DFT results

crystal & symmetry & functional & result \\
\hline
HfPt$_{6}$Ag & P4/mmm, #123 & r²SCAN & total DOS at the Fermi energy calculated with SOC 0.88 per eV per atom \\
Ba$_{5}$Ga & P4/mmm, #123 & r²SCAN & shear modulus G 7.6 GPa; Young's modulus (Y) 18.8 GPa; Poisson's ratio (μ) 0.23; calculated density 3.79 g/cm^3; bulk modulus (K) 11.7 GPa; universal elastic anisotropy index 0.17 \\
CsNa$_{2}$Tl$_{3}$Cl$_{6}$ & C2/m, #12 & r²SCAN+rVV10 & electron effective mass 2.00 m₀ \\
LaCoNi$_{2}$ & R$\bar{3}$m, #166 & r²SCAN & La-site V$_{zz}$ -15.4 ×10²¹ V/m²; quadrupole asymmetry parameter for lanthanum 0.00; magnitude of C$_{Q}$(La) 76.6 MHz; highest-frequency La NQR line 16.4 MHz; Co-site V$_{zz}$ 3.79 ×10²¹ V/m²; quadrupole asymmetry parameter for cobalt 0.00 \\
MgNiRuSi & F$\bar{4}$3m, #216 & r²SCAN & σ$_{abs}$/V for a small spherical nanoparticle in water at λ = 400–700 nm 18 μm²/μm³; σ$_{abs}$/V for a small spherical nanoparticle in water at λ = 700–1350 nm 6.5 μm²/μm³ \\
Y3MnC3 & Cmcm & r²SCAN & maximum integrated spin magnetization within an atomic sphere 0.88 μB \\
Cu3GeO4 & I-42m & r²SCAN+U & Ge–O nearest-neighbor distance 1.76 Å; Cu–O nearest-neighbor distance 2.00 Å \\
Sb$_{5}$Se & Imm2, #44 & r²SCAN+rVV10 & ΔH$_{f}$ 0.01 eV per atom \\
Ba3Ir4Sn4 & I-43m & r²SCAN & Ba 5p PDOS per atom integrated over occupied states 5.9; barium 5p band centre (filled states only, Fermi level at zero) -13.60 eV; Ir 5d PDOS per atom integrated over occupied states 8.2; iridium 5d band centre (filled states only, Fermi level at zero) -2.48 eV; Sn 5s PDOS per atom integrated over occupied states 1.6; tin 5s band centre (filled states only, Fermi level at zero) -7.57 eV \\
caesium nitrate-II & - & r²SCAN & in-plane (ab) electron effective mass 19 m₀; electron effective mass along c 5.1 m₀ \\
Nb$_{4}$CoRu$_{5}$ & C2/m, #12 & r²SCAN & ΔH$_{f}$ -0.25 eV per atom \\
Rb2LiYF6 & Fm-3m & r²SCAN & energy offset between the first and second valence bands 0.00 eV \\